DFT results

Crystal & Space group & Method & Result \\
\hline
Ru7B3 & P63mc & r2SCAN meta-GGA & magnetic moment 0.00 μ_B/atom \\
trigonal KBiSiO5 & P321, #150 & r2SCAN meta-GGA & density 5.32 g/cm3; energy relative to competing phases 93 meV per atom; atomization energy per atom 4.62 eV per atom \\
LuCuTe2 & P2/m & r2SCAN meta-GGA & density 7.54 g/cm3; energy relative to competing phases 30 meV per atom; atomization energy per atom 4.16 eV per atom \\
orthorhombic Co5Ga3 & Pbam, #55 & r2SCAN meta-GGA & mean atomic volume 11.8 Å3/atom \\